Simulation summary

At the PET-OMat-S (machine-learned potential) level, Ba3SrSi8 (R32) shows a volume per atom of 25 Å³ per atom.
According to DFT (r2SCAN), trigonal Ga2InP2Sb (P3m1) has a volume per atom of 25 Å³ per atom.
According to DFT-PBEsol, monoclinic La2ScTiO6 (Pm) has a volume per atom of 15 Å³ per atom.
According to MACE-MPA-0+D3(BJ) (machine-learned potential), orthorhombic HfTi3O8 (Immm) (under uniaxial strain of +1% in the [010] direction) has a volume per atom of 11 Å³ per atom.
At the DFT-PBEsol level, rhombohedral Zr2CN (R-3m) (+3% (0001) biaxial strain) shows a volume per atom of 13 Å³ per atom.
At the CHGNet 0.3.0 (machine-learned potential) level, rhombohedral Ni4FeRu3 (R-3m) (pressure: 7.5 GPa) shows a volume per atom of 12 Å³ per atom.
According to PBEsol+SOC, rhombohedral CuSbTe2 (R-3m) has a volume per atom of 25 Å³ per atom.
According to PET-MAD-S 1.6 (machine-learned potential), RbNb2O5 (Cmmm) (-0.75% biaxial strain in the (001) plane) has a volume per atom of 13 Å³ per atom.
At the DFT-PBE level, orthorhombic Zn2Cd2Se3Te (Pmm2) shows a volume per atom of 28 Å³ per atom.
At the WC level, cubic VFe2Al (Fm-3m) (+2% (110) biaxial strain) shows a volume per atom of 12 Å³ per atom.
According to PBE+D3(BJ), hexagonal WAsI (P-6m2) (pressure: 2 GPa) has a volume per atom of 20 Å³ per atom.
At the DFT (r2SCAN) level, Na2HCl (R-3m) (-1.6% biaxial strain in the (0001) plane) shows a volume per atom of 18 Å³ per atom.